According to hybrid DFT (HSE06), a Ge vacancy near the interface of SiO2 on Si0.75Ge0.25(001) strained to Si (6.3 Å into the Si0.75Ge0.25 from interface 1, at a site bonded to 1 Ge + 3 Si) (remark: one site in one model; shallow levels aren't counted; a nearby site is lower; a lower state of another sort isn't counted) has an equilibrium trap charge state with the Fermi level at E$_{v}$ of Si$_{0.75}$Ge$_{0.25}$ of 0.00 e and a stable charge state for the Fermi level at the Si$_{0.75}$Ge$_{0.25}$ conduction band minimum of -2 e. At the TASK level, a near-interfacial H_i defect in a heterostructure of HfO$_{2}$/SiO$_{2}$ on Si$_{0.75}$Ge$_{0.25}$(001) epitaxially strained to Si (6.6 Å into the Si0.75Ge0.25 from interface 4, the lower (001) face of Si0.75Ge0.25 against SiO2, bonded to 2 Si at charge +1, bonded to 1 Si at charge -1) (remark: one site in one model; shallow levels aren't counted) shows an equilibrium trap charge state with the Fermi level at E$_{v}$ of Si$_{0.75}$Ge$_{0.25}$ of 1 e and a stable charge state for the Fermi level at the Si$_{0.75}$Ge$_{0.25}$ conduction band minimum of -1 e.